Relaxed structures from a DFT study of interstitial C near the interface of nitrided SiO2 on 4H-SiC(11-20)

They can include metastable forms and reference structures, such as a clean host or a free molecule. Learned potentials proposed many of the starting structures, and made any amorphous part.

A periodic cell (C69H4N12O60Si107, charge +1, net moment 1 μB), relaxed in r2SCAN:
252
Lattice="10.6618 0 0 0 10.0772 0 0.2082 1.0451 27.3764" pbc="T T T"
Si 2.607 0.105 0.547
C 2.67 2.049 0.5
Si 0.866 2.828 0.583
Si 9.803 5.39 0.616
Si 4.753 5.466 0.627
Si 8.024 0.441 0.72
N 0.687 4.604 0.725
Si 0.894 7.817 0.733
Si 6.26 7.906 0.689
C 6.317 9.753 0.695
Si 6.248 2.875 0.786
N 4.668 7.182 0.794
N 0.979 9.572 0.837
N 7.833 2.183 0.924
N 6.263 4.646 0.877
N 9.965 7.128 0.886
C 0.025 2.115 2.127
C 3.026 4.221 2.117
C 8.911 4.678 2.137
Si 1.53 5.25 2.087
C 3.605 9.646 2.122
Si 0.069 0.22 2.167
Si 5.378 0.264 2.203
C 5.307 2.17 2.25
Si 3.468 2.45 2.197
Si 8.894 2.789 2.191
Si 7.18 5.314 2.227
C 1.862 7.101 2.17
C 7.198 7.201 2.158
Si 3.659 7.724 2.178
Si 8.974 7.81 2.186
C 8.955 9.71 2.152
C 4.046 5.03 2.281
Si 2.702 0.153 3.744
Si 8.078 0.26 3.741
Si 0.893 2.721 3.73
C 0.897 4.624 3.74
Si 9.791 5.284 3.745
C 9.828 7.179 3.748
Si 0.957 7.768 3.742
Si 6.329 7.837 3.748
C 0.926 9.653 3.732
C 6.294 9.716 3.732
C 2.651 2.03 3.784
C 8.059 2.158 3.759
Si 6.268 2.77 3.784
C 6.385 4.665 3.813
C 4.552 7.229 3.785
Si 4.694 5.37 3.937
Si 0.063 0.226 5.291
Si 5.4 0.241 5.288
C 0.044 2.12 5.281
C 5.385 2.135 5.298
Si 3.607 2.736 5.284
Si 8.94 2.757 5.309
C 3.629 4.638 5.277
C 8.971 4.646 5.305
Si 1.842 5.275 5.266
Si 7.225 5.289 5.345
C 1.854 7.166 5.273
C 7.193 7.184 5.287
Si 3.629 7.806 5.314
Si 8.964 7.805 5.299
C 3.622 9.676 5.284
C 8.948 9.69 5.28
C 2.726 2.134 6.826
C 8.052 2.136 6.838
Si 0.949 2.753 6.823
Si 6.278 2.76 6.843
C 0.97 4.643 6.812
C 6.29 4.651 6.842
Si 9.861 5.281 6.838
C 4.516 7.166 6.835
C 9.852 7.174 6.825
Si 0.964 7.794 6.826
Si 6.293 7.801 6.83
C 0.957 9.682 6.827
C 6.284 9.688 6.818
Si 2.729 10.317 6.832
Si 8.062 10.319 6.831
Si 4.509 5.272 6.855
C 0.063 2.132 8.36
C 5.389 2.137 8.364
Si 3.614 2.756 8.38
Si 8.948 2.758 8.381
C 3.62 4.644 8.372
C 8.957 4.647 8.365
Si 1.847 5.276 8.366
Si 7.182 5.283 8.381
C 1.853 7.17 8.353
C 7.185 7.175 8.354
Si 3.626 7.798 8.379
Si 8.961 7.798 8.368
C 3.62 9.688 8.365
C 8.954 9.686 8.362
Si 0.068 10.315 8.38
Si 5.397 10.32 8.363
C 2.722 2.134 9.918
C 8.055 2.136 9.915
Si 0.944 2.753 9.912
Si 6.278 2.763 9.904
C 0.953 4.642 9.896
C 6.288 4.651 9.907
Si 4.514 5.281 9.912
Si 9.838 5.274 9.912
C 4.523 7.178 9.909
C 9.852 7.17 9.893
Si 0.968 7.794 9.899
Si 6.3 7.802 9.898
C 0.958 9.683 9.924
C 6.29 9.689 9.885
Si 2.733 10.315 9.921
Si 8.067 10.319 9.91
C 5.393 2.148 11.429
C 10.716 2.129 11.444
C 3.632 4.657 11.44
Si 1.846 5.268 11.436
C 1.862 7.174 11.417
C 7.191 7.183 11.421
Si 8.978 7.8 11.435
C 8.952 9.691 11.445
Si 5.41 10.323 11.422
Si 8.932 2.746 11.473
Si 3.604 2.764 11.467
C 8.937 4.641 11.451
Si 7.165 5.287 11.45
Si 3.643 7.799 11.46
C 3.623 9.696 11.46
Si 10.729 10.308 11.483
C 2.678 2.145 13.042
C 8.031 2.127 13.046
Si 0.903 2.722 13.017
Si 6.263 2.772 12.99
C 0.944 4.626 12.978
C 6.278 4.661 13.022
Si 4.494 5.291 13.007
Si 9.857 5.284 12.965
C 4.565 7.173 13.021
C 9.9 7.171 12.961
Si 1.007 7.789 12.979
Si 6.331 7.798 12.985
C 6.304 9.693 12.955
Si 2.716 10.338 13.013
Si 8.08 10.299 13.018
C 0.962 9.677 13.078
N 2.026 7.106 14.24
N 10.586 2.005 14.326
N 5.234 2.142 14.261
N 3.503 4.626 14.315
N 7.335 7.138 14.28
Si 1.894 5.371 14.416
Si 8.948 7.818 14.445
N 9.021 9.58 14.35
Si 5.356 10.456 14.377
Si 9.003 2.767 14.546
Si 3.653 2.874 14.476
C 9.01 4.669 14.547
Si 7.253 5.379 14.474
Si 3.6 7.823 14.49
C 3.659 9.688 14.487
Si 10.61 10.33 14.567
H 3.151 10.044 15.394
O 6.358 10.109 15.581
O 0.929 5.153 15.73
H 8.423 2.27 15.811
O 6.473 4.92 15.811
O 9.658 7.111 15.751
Si 9.99 5.499 15.919
O 4.192 7.319 15.915
O 3.149 2.52 15.999
O 0.455 9.893 16.077
O 4.165 4.68 17.125
Si 5.749 5.042 17.234
Si 6.407 10.012 17.164
Si 3.338 3.323 17.415
O 9.539 5.043 17.403
Si 4.654 7.588 17.44
O 5.157 9.11 17.635
O 7.799 9.346 17.569
Si 0.547 9.965 17.711
O 6.414 1.409 17.772
O 5.857 6.557 17.769
O 0.413 1.437 18.122
O 1.9 3.587 18.073
O 1.968 9.415 18.248
O 6.412 3.991 18.259
O 4.219 2.5 18.51
O 3.444 7.322 18.477
O 10.097 9.14 18.57
Si 5.827 2.557 18.715
Si 0.951 2.664 19.004
Si 9.868 5.007 18.983
Si 8.54 9.278 18.995
O 0.427 6.031 19.314
Si 2.744 8.496 19.337
O 10.318 3.524 19.44
O 7.894 8.013 19.761
O 8.607 5.474 19.896
O 8.27 10.576 19.94
O 3.928 9.326 20.056
O 6.298 2.309 20.226
O 1.83 2.178 20.268
O 1.779 7.9 20.497
Si 0.652 6.778 20.736
Si 8.423 6.856 20.739
Si 7.202 1.182 20.954
O 9.886 7.382 21.231
Si 4.553 9.788 21.462
O 6.145 10.121 21.452
Si 2.372 1.859 21.736
O 3.761 1.06 21.838
O 1.03 5.703 21.901
O 7.426 6.635 21.987
O 8.043 1.935 22.124
O 1.187 1.009 22.463
O 4.262 8.604 22.528
O 2.68 3.191 22.62
O 9.653 4.107 22.597
O 6.97 4.209 22.881
Si 8.299 3.275 23
Si 10.816 5.128 23.137
Si 6.79 5.786 23.218
O 5.259 6.304 23.491
Si 4.893 7.87 23.808
O 10.15 6.321 23.974
O 6.317 8.553 24.094
Si 1.039 10.859 24.052
Si 2.322 3.4 24.18
O 1.149 4.488 24.234
O 10.152 10.779 24.443
O 8.558 2.826 24.549
O 1.872 9.558 24.49
O 7.613 5.992 24.607
O 1.735 2.033 24.82
O 8.859 8.265 24.926
Si 9.019 6.662 25.042
O 7.565 10.551 24.988
O 3.575 3.841 25.098
O 3.943 8.136 25.112
Si 8.89 1.377 25.17
Si 7.428 8.963 25.154
Si 2.803 9.113 25.725
O 9.344 6.156 26.549
Si 4.021 4.016 26.628
O 7.009 8.445 26.632
O 3.369 10.413 26.589
H 0.34 3.497 26.742
O 9.158 1.366 26.765
O 5.577 3.52 26.833
O 1.828 8.326 26.757
O 4.092 5.653 26.928
H 5.982 1.053 27.178

A periodic cell (C69H4N12O60Si107, charge +2), relaxed in r2SCAN:
252
Lattice="10.6618 0 0 0 10.0772 0 0.2082 1.0451 27.3764" pbc="T T T"
Si 4.704 5.441 0.406
C 2.74 2.155 0.548
Si 2.627 0.156 0.553
Si 0.916 2.875 0.608
Si 9.825 5.408 0.62
Si 8.047 0.427 0.699
Si 0.895 7.88 0.719
Si 6.256 7.866 0.685
C 6.337 9.714 0.677
Si 6.277 2.852 0.757
N 0.74 4.648 0.774
N 4.647 7.11 0.831
N 0.994 9.632 0.83
N 7.865 2.18 0.896
N 6.16 4.626 0.89
N 9.98 7.151 0.88
C 3.303 4.993 1.645
C 0.041 2.144 2.121
C 8.896 4.687 2.119
Si 1.532 5.395 2.106
C 7.199 7.19 2.148
C 3.626 9.666 2.114
C 8.966 9.718 2.149
Si 5.42 0.224 2.194
Si 0.074 0.254 2.167
C 5.405 2.111 2.239
Si 3.616 2.452 2.217
Si 8.905 2.795 2.176
Si 7.141 5.311 2.199
C 1.836 7.212 2.197
Si 3.646 7.755 2.179
Si 8.977 7.82 2.182
C 3.829 4.332 2.588
Si 2.714 0.183 3.735
Si 8.087 0.254 3.741
Si 0.91 2.755 3.712
C 0.944 4.661 3.708
Si 9.796 5.3 3.731
C 9.825 7.197 3.746
Si 6.317 7.809 3.741
C 0.933 9.701 3.736
C 6.298 9.69 3.733
C 2.686 2.093 3.753
C 8.081 2.156 3.752
Si 6.301 2.749 3.788
C 6.342 4.654 3.784
C 4.522 7.164 3.751
Si 0.94 7.821 3.773
Si 4.641 5.318 3.999
Si 5.406 0.239 5.289
Si 0.066 0.253 5.299
C 0.064 2.149 5.269
C 5.391 2.137 5.292
Si 3.612 2.739 5.313
Si 8.952 2.764 5.306
C 3.602 4.639 5.345
C 8.965 4.655 5.282
Si 1.826 5.297 5.289
Si 7.21 5.295 5.338
C 1.843 7.185 5.279
C 7.182 7.183 5.28
Si 3.619 7.804 5.309
Si 8.957 7.815 5.303
C 3.624 9.685 5.268
C 8.953 9.7 5.279
C 2.725 2.135 6.831
C 8.059 2.146 6.831
Si 0.95 2.766 6.832
Si 6.283 2.765 6.848
C 0.956 4.655 6.816
C 6.286 4.657 6.838
Si 9.847 5.292 6.842
C 4.51 7.179 6.831
C 9.843 7.184 6.824
Si 0.955 7.808 6.84
Si 6.289 7.81 6.835
C 0.954 9.695 6.827
C 6.285 9.695 6.816
Si 2.727 10.319 6.839
Si 8.064 10.328 6.836
Si 4.511 5.289 6.894
C 5.39 2.144 8.361
C 10.724 2.143 8.359
Si 3.614 2.762 8.393
Si 8.947 2.766 8.387
C 3.612 4.651 8.387
C 8.951 4.655 8.363
Si 1.838 5.288 8.378
Si 7.178 5.291 8.389
C 1.847 7.181 8.355
C 7.179 7.183 8.353
Si 3.62 7.809 8.387
Si 8.955 7.808 8.375
C 3.619 9.695 8.365
C 8.952 9.696 8.362
Si 0.066 10.326 8.388
Si 5.396 10.327 8.369
C 2.72 2.141 9.922
C 8.053 2.144 9.914
Si 0.941 2.762 9.92
Si 6.277 2.771 9.911
C 0.946 4.651 9.9
C 6.283 4.66 9.908
Si 4.509 5.29 9.929
Si 9.833 5.284 9.92
C 4.518 7.186 9.91
C 9.847 7.178 9.894
Si 0.962 7.803 9.908
Si 6.294 7.81 9.904
C 0.955 9.692 9.925
C 6.287 9.697 9.886
Si 2.73 10.323 9.929
Si 8.064 10.327 9.916
C 10.713 2.137 11.445
C 5.39 2.155 11.429
C 3.626 4.664 11.448
Si 1.841 5.276 11.446
C 1.857 7.182 11.419
C 7.186 7.19 11.422
Si 8.972 7.808 11.442
C 8.948 9.7 11.446
Si 5.406 10.332 11.429
Si 3.601 2.772 11.477
Si 8.929 2.754 11.479
C 8.932 4.648 11.453
Si 7.161 5.295 11.458
Si 3.637 7.807 11.467
C 3.62 9.703 11.462
Si 10.725 10.317 11.49
C 8.027 2.135 13.047
C 2.674 2.153 13.046
Si 0.899 2.73 13.025
Si 6.26 2.78 12.995
C 0.938 4.633 12.983
C 6.274 4.669 13.024
Si 4.49 5.299 13.018
Si 9.851 5.292 12.974
C 4.56 7.181 13.022
C 9.895 7.179 12.964
Si 1.001 7.797 12.986
Si 6.325 7.806 12.991
C 6.299 9.7 12.958
Si 2.711 10.346 13.02
Si 8.075 10.307 13.024
C 0.958 9.684 13.078
N 2.022 7.113 14.242
N 10.581 2.01 14.328
N 5.23 2.15 14.261
N 3.498 4.633 14.32
N 7.33 7.145 14.281
N 9.016 9.587 14.35
Si 1.889 5.379 14.426
Si 5.353 10.464 14.384
Si 3.651 2.881 14.486
Si 7.248 5.386 14.482
Si 3.596 7.83 14.495
Si 8.941 7.826 14.451
C 3.656 9.695 14.491
Si 8.999 2.774 14.553
C 9.004 4.676 14.553
Si 10.605 10.334 14.57
H 3.147 10.05 15.398
O 6.359 10.122 15.584
O 0.922 5.16 15.736
H 8.415 2.273 15.815
O 6.462 4.93 15.814
O 9.652 7.117 15.754
Si 9.984 5.506 15.929
O 4.194 7.317 15.91
O 3.15 2.521 16.005
O 0.453 9.88 16.07
O 4.157 4.681 17.131
Si 5.74 5.047 17.241
Si 6.401 10.017 17.169
Si 3.335 3.323 17.425
O 9.532 5.053 17.412
Si 4.645 7.593 17.438
O 5.145 9.117 17.626
O 7.788 9.341 17.575
Si 0.532 9.967 17.705
O 6.41 1.41 17.785
O 5.846 6.563 17.777
O 0.37 1.445 18.082
O 1.891 3.579 18.075
O 6.41 3.996 18.26
O 1.959 9.443 18.254
O 4.216 2.506 18.523
O 3.423 7.333 18.463
O 10.09 9.137 18.569
Si 5.826 2.564 18.723
Si 0.926 2.651 18.982
Si 9.864 5.01 18.993
Si 8.534 9.276 18.998
O 0.423 6.034 19.32
Si 2.736 8.51 19.329
O 10.311 3.523 19.444
O 7.89 8.013 19.772
O 8.608 5.472 19.917
O 8.265 10.574 19.945
O 3.933 9.325 20.048
O 1.796 2.111 20.233
O 6.303 2.322 20.234
O 1.775 7.915 20.494
Si 0.653 6.79 20.735
Si 8.425 6.86 20.75
Si 7.203 1.189 20.956
O 9.888 7.388 21.242
Si 4.55 9.788 21.455
O 6.137 10.137 21.463
Si 2.326 1.806 21.703
O 3.732 1.042 21.846
O 1.042 5.721 21.905
O 7.437 6.64 22.009
O 8.054 1.937 22.127
O 1.151 0.94 22.431
O 4.261 8.597 22.522
O 2.587 3.151 22.582
O 9.694 4.092 22.644
O 6.997 4.212 22.903
Si 8.321 3.269 23.009
Si 0.187 5.143 23.149
Si 6.802 5.787 23.232
O 5.267 6.301 23.518
Si 4.906 7.876 23.796
O 10.162 6.331 23.983
Si 0.979 10.823 24.017
Si 2.28 3.356 24.146
O 6.345 8.543 24.056
O 1.218 4.55 24.252
O 10.093 10.697 24.404
O 1.864 9.569 24.502
O 8.558 2.796 24.56
O 7.621 5.992 24.634
O 1.595 2.037 24.788
O 8.86 8.259 24.995
O 3.596 3.637 25.05
Si 9.033 6.654 25.053
O 3.985 8.197 25.124
O 7.532 10.53 25.056
Si 8.877 1.341 25.163
Si 7.412 8.936 25.161
Si 2.827 9.167 25.718
Si 4.078 3.958 26.533
O 4.219 5.617 26.608
O 9.387 6.136 26.559
O 6.918 8.372 26.612
O 3.38 10.486 26.582
H 0.436 3.561 26.737
O 9.191 1.343 26.758
O 5.616 3.451 26.817
O 1.885 8.373 26.787
H 5.996 11.1 27.167

A periodic cell (C69H4N12O60Si107, charge +2), relaxed in r2SCAN:
252
Lattice="10.6618 0 0 0 10.0772 0 0.2082 1.0451 27.3764" pbc="T T T"
C 2.839 2.212 0.475
Si 2.678 0.211 0.566
Si 1.039 2.938 0.598
Si 8.125 0.311 0.725
Si 6.434 2.7 0.706
N 6.627 4.439 0.66
Si 10.014 5.385 0.694
C 6.345 9.643 0.663
N 0.963 4.702 0.843
Si 6.146 7.824 0.801
Si 0.956 7.895 0.771
N 1.051 9.657 0.831
N 7.995 2.038 0.893
N 10.042 7.143 0.882
C 4.379 5.824 1.088
N 4.484 7.154 1.176
C 3.684 4.903 2.047
C 0.139 2.168 2.104
Si 3.697 2.865 2.08
C 9.03 4.672 2.142
Si 7.271 5.244 2.15
C 7.219 7.148 2.115
C 3.64 9.774 2.14
Si 0.139 0.281 2.173
Si 5.422 0.296 2.197
C 5.443 2.193 2.182
Si 9.008 2.768 2.165
Si 1.838 5.385 2.209
Si 9.027 7.802 2.18
C 9.029 9.688 2.172
C 1.847 7.252 2.266
Si 3.544 7.941 2.423
Si 2.759 0.349 3.72
Si 8.126 0.281 3.739
C 8.129 2.184 3.728
C 2.787 2.259 3.651
Si 0.989 2.821 3.705
Si 6.336 2.8 3.739
C 1.008 4.709 3.738
C 6.321 4.698 3.681
Si 9.882 5.319 3.743
C 6.335 9.735 3.708
C 0.987 9.767 3.746
Si 4.558 5.385 3.763
C 9.845 7.218 3.757
C 4.548 7.265 3.83
Si 0.952 7.873 3.8
Si 6.334 7.85 3.758
Si 0.101 0.306 5.295
Si 5.437 0.297 5.276
C 0.111 2.197 5.252
C 5.437 2.191 5.255
Si 3.66 2.826 5.254
Si 8.993 2.806 5.286
C 3.655 4.714 5.25
C 8.985 4.694 5.263
Si 1.872 5.342 5.295
Si 7.213 5.327 5.268
C 1.87 7.239 5.298
C 7.208 7.221 5.269
Si 8.981 7.849 5.302
C 8.988 9.736 5.276
C 3.649 9.771 5.256
Si 3.641 7.88 5.352
Si 2.758 0.31 6.824
Si 8.095 0.294 6.826
C 2.764 2.202 6.789
C 8.095 2.188 6.812
Si 0.985 2.817 6.816
Si 6.317 2.812 6.815
C 0.984 4.704 6.813
C 6.315 4.703 6.794
Si 4.541 5.341 6.825
Si 9.868 5.332 6.826
C 4.537 7.236 6.846
C 9.867 7.226 6.821
Si 0.979 7.857 6.845
Si 6.313 7.854 6.827
C 0.984 9.747 6.824
C 6.316 9.74 6.801
C 0.092 2.187 8.345
C 5.421 2.19 8.335
C 3.643 4.703 8.343
C 7.203 7.225 8.342
Si 3.645 2.814 8.358
Si 8.976 2.808 8.37
C 8.974 4.696 8.35
Si 1.865 5.333 8.367
Si 7.202 5.332 8.357
C 1.871 7.227 8.358
Si 8.979 7.849 8.368
Si 3.643 7.856 8.389
C 3.644 9.746 8.353
C 8.979 9.737 8.354
Si 0.093 10.372 8.379
Si 5.423 10.373 8.353
C 2.747 2.186 9.895
C 8.078 2.183 9.899
Si 0.967 2.803 9.905
Si 6.301 2.811 9.889
C 0.971 4.692 9.891
C 6.305 4.7 9.883
Si 4.531 5.331 9.899
Si 9.855 5.323 9.907
C 4.54 7.227 9.907
C 9.868 7.218 9.889
Si 0.984 7.844 9.903
Si 6.316 7.849 9.893
C 0.979 9.734 9.918
C 6.31 9.737 9.873
Si 2.754 10.368 9.914
Si 8.088 10.367 9.904
C 5.413 2.193 11.412
C 10.735 2.174 11.433
C 3.647 4.701 11.426
C 8.952 4.685 11.442
Si 1.861 5.312 11.436
Si 7.18 5.331 11.44
C 1.876 7.219 11.415
C 7.205 7.227 11.414
Si 8.991 7.844 11.433
C 8.969 9.736 11.437
Si 5.427 10.369 11.415
Si 3.623 2.81 11.453
Si 8.951 2.791 11.464
Si 3.657 7.844 11.459
C 3.64 9.741 11.451
Si 10.746 10.354 11.479
C 6.318 9.733 12.949
C 2.694 2.185 13.026
C 8.048 2.167 13.034
Si 0.918 2.761 13.013
Si 6.279 2.812 12.98
C 0.955 4.665 12.977
C 6.291 4.701 13.011
Si 4.506 5.331 13
Si 9.867 5.323 12.966
C 4.576 7.213 13.015
C 9.91 7.211 12.959
Si 1.017 7.828 12.977
Si 6.342 7.838 12.981
Si 8.093 10.34 13.011
Si 2.73 10.377 13.006
C 0.975 9.716 13.071
N 2.033 7.142 14.236
N 10.601 2.037 14.322
N 5.25 2.178 14.25
N 3.515 4.662 14.308
N 7.343 7.174 14.276
N 9.027 9.616 14.342
Si 1.903 5.408 14.418
Si 8.955 7.854 14.444
Si 5.368 10.491 14.373
Si 9.016 2.801 14.541
Si 3.668 2.909 14.464
Si 7.257 5.415 14.474
Si 3.606 7.857 14.483
C 3.67 9.723 14.481
C 9.017 4.704 14.551
Si 10.617 10.359 14.56
H 3.161 10.082 15.386
O 6.355 10.129 15.589
O 0.937 5.189 15.735
H 8.431 2.297 15.802
O 6.462 4.959 15.808
O 9.66 7.143 15.754
Si 9.997 5.533 15.927
O 4.183 7.326 15.904
O 3.153 2.535 15.979
O 0.443 9.879 16.065
O 4.147 4.679 17.135
Si 5.731 5.054 17.23
Si 6.373 10.001 17.169
Si 3.332 3.311 17.409
O 9.549 5.085 17.422
Si 4.619 7.594 17.434
O 5.093 9.129 17.622
O 7.72 9.259 17.602
Si 0.487 9.937 17.7
O 6.433 1.391 17.796
O 5.822 6.567 17.782
O 0.322 1.413 18.088
O 1.888 3.53 18.077
O 6.406 3.993 18.244
O 1.901 9.405 18.277
O 4.222 2.486 18.497
O 3.402 7.32 18.465
O 10.039 9.1 18.558
Si 5.829 2.557 18.705
Si 0.907 2.611 18.975
Si 9.87 4.998 19
Si 8.488 9.221 19.01
Si 2.703 8.481 19.336
O 10.306 3.505 19.439
O 0.433 6.008 19.361
O 7.863 7.973 19.838
O 8.219 10.529 19.943
O 8.625 5.447 19.956
O 3.892 9.324 20.044
O 1.754 2.042 20.233
O 6.289 2.317 20.228
O 1.784 7.872 20.534
Si 0.647 6.761 20.776
Si 8.434 6.825 20.8
Si 7.167 1.164 20.942
O 9.89 7.385 21.272
Si 4.502 9.766 21.454
O 6.083 10.137 21.476
Si 2.237 1.732 21.717
O 3.651 0.981 21.901
O 0.986 5.685 21.96
O 8.037 1.883 22.118
O 7.499 6.562 22.107
O 1.062 10.927 22.433
O 4.254 8.531 22.493
O 2.453 3.082 22.596
O 9.708 3.973 22.8
O 7.019 4.138 23.003
Si 8.314 3.15 23.078
Si 10.834 5.096 23.223
Si 6.812 5.712 23.301
O 5.259 6.224 23.511
Si 4.855 7.795 23.766
O 10.066 6.278 24.021
Si 0.883 10.746 24.02
O 6.33 8.406 24.058
Si 2.211 3.279 24.174
O 1.26 4.572 24.312
O 9.995 10.474 24.379
O 1.866 9.573 24.531
O 8.456 2.555 24.598
O 1.387 2.017 24.78
O 7.561 5.91 24.782
O 3.601 3.411 25.004
O 3.975 8.177 25.11
Si 8.817 1.113 25.212
Si 9.034 6.499 25.208
Si 7.276 8.713 25.27
O 7.438 10.298 25.275
O 8.737 8.091 25.356
Si 2.839 9.18 25.742
O 4.654 5.426 26.234
Si 4.222 3.812 26.428
O 9.564 5.984 26.641
O 3.436 10.487 26.596
H 0.494 3.677 26.749
O 6.441 7.942 26.68
O 9.236 1.149 26.767
O 5.739 3.246 26.782
O 1.943 8.38 26.83
Si 5.679 6.282 27.123
H 6.031 11.061 27.154
